Calculations on Cu4LiAl intermetallic (C2/m) (ε = +2% along [001], all other strain components zero) with vdW-DF2 yield a calculated band gap of 0.00 eV.